DFT results

Within r²SCAN+rVV10, a vacuum-separated HfO2 (101) slab containing 6 cation planes and constructed from the tetragonal structure (space group P42/nmc) (indexed on a 3.6 × 3.6 × 5.2 Å cell, bare, doped with 2 N for O and 1 O vacancy per 45 Å² cell, dopants in the outermost cation layer) (remark: this method missed its lab check; the doped film is only metastable; the doped film is only metastable with the dopants in the middle) is found to have an energy change on dopant segregation from the middle of the slab (negative if energetically preferred) of -0.304 eV per N.